## Si, C–B defect pair (C$_\text{i}$–B$_\text{Si}$), charge 0, spin 1/2, about C2v symmetry, nucleus: Si with 4 Si at 2.35 to 2.36 Å, 5.41 Å from the atom with the most spin, mean of 4 alike
DD-PBE0 on HSE06 geometries results
remark: the isotropic part lacks core polarization
²⁹Si isotropic hyperfine coupling constant: -12.1 MHz
²⁹Si dipolar hyperfine coupling T (A∥ = a$_{iso}$ + 2T): -1.01 MHz

## the gas-phase ion-pair formation e⁻ + WCp(CO) → WCp⁻ + CO⁺ + e⁻
B2GP-PLYP-D3(BJ)//ωB97X-D3(BJ) results
remark: not checked against measurements; a ground state's spin is unsure; spin-contaminated
0 K thermochemical limit for the reaction: 15.59 eV

## amorphous In-Ga-Zn oxide (In:Ga:Zn = 3:1:1), In atom (with a share of the trapped electrons; neighbours O at 2.24, 2.31, 2.34, 2.36 and 2.47 Å; nearest metal Zn at 3.04 Å; 3.02 Å from the defect) at interstitial H (charge -1; as a hydroxyl; nearest metals In at 2.7 Å, In at 2.7 Å, In at 3.0 Å, In at 3.3 Å and In at 3.5 Å)
LAK on r²SCAN geometries results
remark: such values missed their lab check, which had only other elements; a learned potential made the glass; it may ionize in a larger cell; metals trap two of the electrons, and in HSE06 such forms are almost never as stable as charge +1
C_Q (e²qQ/h) of ¹¹⁵In: -178 MHz
quadrupole asymmetry parameter η: 0.72

## MoSi$_2$ [No. 139], Ru impurity, chemical potentials bounded by the elemental phases or spontaneous vacancy formation, competing compounds not considered
DFT (r2SCAN) results
remark: this method missed its lab check; may not be converged with the cell's size; this route is in doubt
equilibrium E$_a$ for Mo-vacancy-assisted diffusion from the ground-state site, Mo-rich: 10.09 eV
equilibrium activation energy for diffusion by the Mo vacancy mechanism, relative to its most stable site (Si-rich limit): 8.68 eV

## adsorbed Mg monomer on clean W$_2$N(001) in the tetragonal β-Mo$_2$N-type phase
transition-state theory on RPBE with rev-vdW-DF2's prefactor results
remark: the same calculation in r2SCAN+rVV10 missed its lab check on barriers; the surface is metastable, as it has a lower form
adatom hop rate per path along the easy diffusion direction at 25 °C: 410000 s⁻¹
adatom hop rate per path along the easy diffusion direction at 100 °C: 1.1e+07 s⁻¹
adatom hop rate per path along the easy diffusion direction at 250 °C: 4.9e+08 s⁻¹
adatom hop rate per path along the easy diffusion direction at 400 °C: 3.9e+09 s⁻¹

## tetragonal (P42/nmc) Hf0.5Zr0.5O2 with Y on 12.5% of the cation sites and compensating vacancies on 3.12% of the O sites, clamped to the polar phase's (111) plane at -2% biaxial strain, in its own lowest orientation, one quasi-random Hf14Zr14Y4O62 cell
DFT (PBEsol) results
remark: not checked against measurements
direction-averaged optical permittivity: 5.21

## the reaction SiCl3N(CH3)2* → SiCl2N(CH3)2* + Cl* on Co/Si-terminated CoSi2(110)
RPBE//rev-vdW-DF2 results
remark: not checked against measurements
energy change of the surface reaction, each species adsorbed on its own: -0.54 eV

## ferroelectric Pca2_1 Hf$_{0.5}$Zr$_{0.5}$O$_2$(001) film sandwiched between O-terminated RuO$_2$(100) electrodes under short-circuit conditions, 8 cation planes thick, ordered alloy, rutile RuO2 strained to fit the film, abrupt single-domain model, polarization counted from cubic fluorite, at the interface that the polarization points away from
r²SCAN+rVV10 results
remark: not checked against measurements; the film became distorted at an interface; the film reconstructed here
d(outermost film cations–first electrode plane): 1.69 Å
corrugation of the electrode plane nearest the film: 0.37 Å
areal charge density σ of the nearer electrode half from Bader analysis: -0.86 e/nm²
Bader atomic charge averaged over the film's outermost O atoms: -1.06 e
largest outward offset of the film's O from its terminal cation layer: 1.50 Å

## gaseous [MoI5]2
r²SCAN-D4//PBE0-D3(BJ) results
remark: a ground state's spin is unsure
energy of the broken-symmetry singlet relative to the triplet: -0.7 kJ mol⁻¹

## bare wurtzite ZnO(10-10), ordered monolayer of the thiol C18H38S (R-SH → RS* + H*, R = octadecyl, H* on a surface anion), grafting density 3.98 molecules/nm², 2 per simulation cell
rev-vdW-DF2 results
remark: this kind of calculation missed its lab check; such changes were mostly too negative
ΔΦ (vacuum level shift, no band bending): -0.78 eV

## COH adsorbed on the Si-terminated TaSi$_2$(10$\bar{1}$2) surface
rev-vdW-DF2 results
minimum bond length from adsorbed-species carbon to surface silicon: 1.91 Å
minimum bond length from adsorbed-species carbon to surface tantalum: 2.17 Å
d(C–O) in the adsorbate: 1.39 Å
d(O–H) in the adsorbate: 0.98 Å

## electron-impact ion-pair formation from gas-phase Mo(CO) giving CO⁺ + Mo⁻
r²SCAN-D4//ωB97X-D3(BJ) results
remark: not checked against measurements
0 K thermochemical limit for the reaction: 14.15 eV

## amorphous In-Ga-Zn oxide (In:Ga:Zn = 4:1:1), O atom (neighbours In at 2.06 Å (which has 5 O), In at 2.13 Å (5 O), In at 2.21 Å (5 O), In at 2.45 Å (5 O); 2.4 Å from the defect) at an O vacancy (charge +2; the missing O was bonded to 2 In and 2 Ga; nearest metals Ga at 2.2 Å, In at 2.3 Å, In at 2.5 Å, Ga at 2.8 Å and Zn at 3.3 Å), 1 eV broadening, energy scale calibrated to ZnO's measured peak
r²SCAN with half a core hole results
remark: such values missed their lab check; a learned potential made the glass; includes a lasting rearrangement of the glass
onset energy of the oxygen K-edge NEXAFS spectrum at the 0.25 Mb level: 531.28 eV
O K-edge XAS centroid (528–548 eV): 538.20 eV
1st peak energy in O K-XANES (of 5 peaks): 533.3 eV
photon energy of O K-edge absorption peak 2 of 5: 535.7 eV
O K-edge XAS peak energy E$_{peak}$ (3rd of 5): 538.8 eV
E$_{peak}$ (O K-edge XAS, peak 4 of 5): 540.6 eV

## gas-phase dissociation GaMe3(NHMe2)⁺ → GaMe3 + HNMe2⁺
ωB97M-V//ωB97X-D3(BJ) results
remark: not checked against measurements
0 K dissociation energy: 1.36 eV

## 4H-SiC, H–O defect pair (H$_\text{i}$–O$_\text{C}$), 4H polytype, charge 0, spin 1/2, on the quasi-cubic site of C, about C1 symmetry, nucleus: Si with 4 C at 1.86 to 1.89 Å, 2.93 Å from the atom with the most spin
r²SCAN on HSE06 geometries results
remark: this charge is never the stable one
atomic spin population (Voronoi partitioning): 0.027 electrons

## amorphous In-Ga-Zn-O (In:Ga:Zn = 5:1:6), Ga atom (bonded to 4 O; 2.54 Å from the defect) at an O vacancy (charge +2; the missing O was bonded to 2 In and 1 Ga; nearest metals In at 2.2 Å, Ga at 2.5 Å, Zn at 3.2 Å, Zn at 3.3 Å and In at 3.3 Å)
HSE06 on r²SCAN geometries results
remark: such values missed their lab check; a learned potential made the glass; includes a lasting rearrangement of the glass
⁷¹Ga C_Q: 26.3 MHz